DFT results

Calculations on a Zr atom (bonded to 6 O at 2.05 to 2.38 Å; 2.1 Å from the defect's centre; 4.9 Å into the amorphous Hf0.5Zr0.5O2 from the other interface) at an O vacancy (charge -2; 5.6 Å into the amorphous Hf0.5Zr0.5O2 from the interface) in a stack of amorphous Hf0.5Zr0.5O2 on amorphous SiO2 with PBEsol ΔSCF on HSE06 geometries (remark: atoms' shifts narrowly missed their lab check; one small model of the interface; includes a wider rearrangement of the stack) yield a ΔEB(Zr 3d) relative to the same atom in the defect-free system of -1.68 eV, a ΔEB^initial(Zr 3d) vs. the same atom without the defect of -0.91 eV and a final-state (screening) contribution to the Zr 3d binding energy shift relative to the same atom in the defect-free structure of -0.77 eV.
With r2SCAN ΔSCF, we obtain for the vacancy-Y pair (VO–YZr) in m-zirconia (charge +1, on the O site with 3 Zr at 2.05 to 2.16 Å, atom: Zr with 6 O at 2.04 to 2.16 Å, 2.3 Å from the defect) (remark: such values missed their lab check, which had only other elements) a ΔEB(Zr 3d) relative to the perfect crystal of 0.34 eV, an initial-state contribution to the Zr 3d core-level shift relative to the perfect crystal of 0.32 eV and a core-hole screening component of the zirconium 3d XPS chemical shift vs. the defect-free crystal of 0.02 eV.